Calculated properties

Zn2Sr3Ba (1 1 0) surface in P4mm, #99, thickness t = 11.1 Å | vdW-DF | work function 1.15 eV
Ca2Pd4ZnSb3 in P-4m2, neutral Sb vacancy (4-fold site), 30-atom cell, from the pure elements | SCAN+rVV10 (remark: doubtful: it includes the strain energy of another functional's geometry) | defect formation enthalpy ΔH_f 2.96 eV
Ru2YGeP in I4mm, #107 | HSE06 | average DOS within approximately ±0.4 eV of the Fermi level 0.277 states/eV per atom
CuAgIrY3Mg3 in P3, #143, neutral iridium on the magnesium site, supercell size: 27 atoms | rev-vdW-DF2 | average DOS within approximately ±0.4 eV of the Fermi level 0.702 states/eV per atom
Al6AuLa in P4/mmm, #123 | PET-OMAD-S (machine-learned potential) | C44 31.35 GPa | highest Γ-point phonon frequency of the simulation cell 405.8 1/cm | ν (Hill average) 0.335 | longitudinal sound velocity v_l (polycrystalline) 4.690 km s⁻¹ | v_t (polycrystal) 2.339 km s⁻¹ | Debye temperature from elastic wave velocities 289.4 K
ruthenium dinitride (RuN2) in Pnnm, #58, (0 0 1) face, thickness t = 6.7 Å | HSE06 | calculated bandgap energy 0.00 eV
Ga3MgBa (1 0 0) surface in I-4m2, #119, thickness t = 13.5 Å | HISS | calculated bandgap energy 0.00 eV
Cr2W3VB4 in C2, #5 | r²SCAN | average DOS within approximately ±0.4 eV of the Fermi level 0.496 states/eV per atom